{"formula": "vacant O site in amorphous In–Zn oxide (In:Zn = 1:1)", "case": "162-atom model no. 5", "xc": "HSE06 + transition-state theory with r²SCAN prefactors", "remark": "a learned potential made the glass; not checked against measurements; corrected for the glass's own relaxation", "activation energy of the defect's diffusivity (charge +2, 100 to 400 °C) [eV]": 1.15, "log10 of the diffusivity's Arrhenius prefactor in cm²/s (charge +2, 100 to 400 °C)": -2.6}
{"formula": "an O vacancy in amorphous InGaZnO4 of low density (4.75 g/cm³)", "case": "168-atom sample no. 5", "xc": "HSE06 (relaxed in HSE06) + transition-state theory with r²SCAN prefactors", "remark": "a learned potential made the glass; not checked against measurements; corrected for the glass's own relaxation", "activation energy of the defect's diffusivity (charge +2, 100 to 400 °C) [eV]": 1.42, "log10 of the diffusivity's Arrhenius prefactor in cm²/s (charge +2, 100 to 400 °C)": -1.7}
{"formula": "vacant O site in amorphous Ga–Zn oxide (Ga:Zn = 2:1)", "case": "168-atom model no. 8", "xc": "DD-PBE0 + transition-state theory with r²SCAN prefactors", "remark": "a learned potential made the glass; not checked against measurements; corrected for the glass's own relaxation", "activation energy of the defect's diffusivity (charge +2, 100 to 400 °C) [eV]": 1.44, "log10 of the diffusivity's Arrhenius prefactor in cm²/s (charge +2, 100 to 400 °C)": -2.4}
{"formula": "an O vacancy in amorphous In-Ga-Zn oxide (In:Ga:Zn = 2:1:1)", "case": "171-atom sample no. 5", "xc": "HSE06 (relaxed in HSE06) + transition-state theory with r²SCAN prefactors", "remark": "a learned potential made the glass; not checked against measurements", "activation energy of the defect's diffusivity (charge +2, 100 to 400 °C) [eV]": 1.45, "log10 of the diffusivity's Arrhenius prefactor in cm²/s (charge +2, 100 to 400 °C)": -1.8}
{"formula": "an O vacancy in amorphous In-Ga oxide (In:Ga = 1:5)", "case": "180-atom sample no. 1", "xc": "r²SCAN + transition-state theory", "remark": "a learned potential made the glass; not checked against measurements", "activation energy of the defect's diffusivity (charge +2, 100 to 400 °C) [eV]": 1.56, "log10 of the diffusivity's Arrhenius prefactor in cm²/s (charge +2, 100 to 400 °C)": -1.6}
{"formula": "an O vacancy in amorphous In-Ga-Zn oxide (In:Ga:Zn = 1:4:1)", "case": "174-atom sample no. 3", "xc": "HSE06 + transition-state theory with r²SCAN prefactors", "remark": "a learned potential made the glass; not checked against measurements", "activation energy of the defect's diffusivity (charge +2, 100 to 400 °C) [eV]": 1.54, "log10 of the diffusivity's Arrhenius prefactor in cm²/s (charge +2, 100 to 400 °C)": -0.6}
{"formula": "vacant O site in amorphous Ga–Zn oxide (Ga:Zn = 1:1)", "case": "162-atom model no. 7", "xc": "DD-PBE0 + transition-state theory with r²SCAN prefactors", "remark": "a learned potential made the glass; not checked against measurements", "activation energy of the defect's diffusivity (charge +2, 100 to 400 °C) [eV]": 1.85, "log10 of the diffusivity's Arrhenius prefactor in cm²/s (charge +2, 100 to 400 °C)": -0.6}
{"formula": "H interstitial in an amorphous In-Zn mixed oxide (In:Zn = 2:1 by moles of metal)", "case": "168-atom model no. 3", "xc": "HSE06 (relaxed in HSE06) + transition-state theory with r²SCAN prefactors", "remark": "a learned potential made the glass; the activation energy is too high, to judge by measurements; the highest saddle's energy is only estimated", "activation energy of the defect's diffusivity (charge +1, 100 to 400 °C) [eV]": 1.63, "log10 of the diffusivity's Arrhenius prefactor in cm²/s (charge +1, 100 to 400 °C)": -2.0}